Computed values

Q: What does HSE give for a (11-20) slab of BiSrO3 (≈12-Å-thick layer with the outermost O substituted by S, indices in the ordered crystal's lattice basis)?
A: The calculated smallest direct gap is 1.960 eV.

Q: What does HSE give for a (010)-oriented Al2GaAsSb2 surface in No. 8 (t_film = 8.5 Å)?
A: The calculated smallest direct gap is 1.570 eV.